At the r²SCAN level, the (110) surface of MgPo (F-43m) shows a valence band maximum below the vacuum level of 5.65 eV. At the r2SCAN+rVV10 level, Sn$_2$TeS (P2$_1$/m, no. 11) shows a volume per atom of 28.7 Å^3/atom. According to r²SCAN, VWNi$_6$ (Pmm2, no. 25) has an rms Fermi velocity of 2.41 10⁵ m/s, an ω$_p$ (E ∥ a) of 2.69 eV, a plasma energy along the b direction of 3.91 eV and a ħω_p,c of 2.08 eV. According to r2SCAN+rVV10, Ba$_2$CuGeSi$_2$ (Imm2, no. 44) has a heat of formation of -0.50 eV per atom. At the a calculation of effective masses (r2SCAN on HSE06+D3's structure, without spin-orbit coupling) level, ottemannite Sn$_2$S$_3$ shows a magnitude of the exchange splitting of the valence band edge of 0.00 eV. At the r²SCAN level, Sr2LaBiO6 (P21/c) shows a heat of formation of -2.59 eV per atom. At the BSE on r2SCAN level, CsNO$_3$ (Pmmn, no. 59) shows a X-ray linear dichroism (XLD) at the oxygen K edge of 7.28 Mb and an energy of the first O K-edge peak below the conduction band minimum (BSE) of 5.3 eV. At the the Boltzmann equation for a metal (r2SCAN, scaled by Ziman's formula, with PBEsol's spin-orbit correction) level, MgIr$_2$Be$_2$ (P4/mbm, no. 127) shows an electrical resistivity due to phonon scattering at 77 K in the Ziman approximation, using r2SCAN with any correction for spin-orbit interaction of 8.59 micro-ohm cm.